Simulation summary

crystal; space group; system; theory; remark; result
Mg2Ti4CN (11-20); P-3m1; d_slab = 7.6 Å; r²SCAN; -; density of states within about 0.2 eV of the Fermi level 0.812 states/eV per atom
MoGeSi; P4/nmm; (100) surface, 8.5 Å film; GGA-PBEsol; -; density of states within about 0.2 eV of the Fermi level 0.511 states/eV per atom
Ba3Zn4Ge2; C2/m; -; GGA-PBEsol; -; density of states within about 0.2 eV of the Fermi level 0.599 states/eV per atom
SrPdAs (11-20); P63/mmc; d_slab = 6.4 Å; HISS; -; density of states within about 0.2 eV of the Fermi level 0.478 states/eV per atom
Y5Pd4In (101); P4/mmm; d_slab = 13.7 Å; r²SCAN; -; density of states within about 0.2 eV of the Fermi level 0.539 states/eV per atom
Th2Ge (101); I4/mcm; d_slab = 4.6 Å; r²SCAN+rVV10; -; density of states within about 0.2 eV of the Fermi level 0.916 states/eV per atom
V3Mo2Rh (110); P4/mmm; d_slab = 8.6 Å; r²SCAN+SOC; -; density of states within about 0.2 eV of the Fermi level 1.073 states/eV per atom
Hf2Ni3Cu4; C2/m; -; vdW-DF-C09; -; density of states within about 0.2 eV of the Fermi level 0.451 states/eV per atom
FeAu4; I4/mmm; -; HSE; -; "density of states within about 0.2 eV of the Fermi level 0.266 states/eV per atom; spin polarisation near the Fermi level -16.92 %; largest spin moment on one atom 3.433 μB"
La4AuAg2Ga; R-3m; -; HSE; -; density of states within about 0.2 eV of the Fermi level 0.660 states/eV per atom
Hf2VC3; I4/mmm; (110) surface, 9.0 Å film; OFR2; -; density of states within about 0.2 eV of the Fermi level 0.298 states/eV per atom
AgCuAl (010); P21/m; d_slab = 6.6 Å; vdW-DF-C09; doubtful; density of states within about 0.2 eV of the Fermi level 0.399 states/eV per atom